| formula | symmetry | case | functional | remark | result | experiment |
|---|---|---|---|---|---|---|
| ZrSnSi2O8 | Cm, monoclinic | - | DFT (PBE) | doubtful: the cell and its end members may not have kept one structure | mixing enthalpy with respect to Fmm2 ZrSi3O8 and Fmm2 ZrSn3O8 -7.546 meV/atom | - |
| anatase TiO2 | I41/amd | (110) surface, 4.0 Å film | DFT (PBEsol) | - | ionization energy 6.02 eV | TiO2 (anatase, I41/amd): ionisation energy = 7.3 eV (valence band maximum relative to vacuum) |
| LiHS (lithium bisulfide) | Ama2, orthorhombic | neutral Li vacancy (V_{Li}), 48-atom supercell | DFT (PBEsol) | - | total spin moment m_s of the cell 1 μ_B; maximum site-projected spin moment 0.075 μ_B | - |
| double perovskite barium yttrium tantalate | Fm-3m, cubic | (110)-oriented surface, slab thickness = 11.9 Å | DFT (PBEsol) | - | surface energy σ 1.36 J m⁻² | - |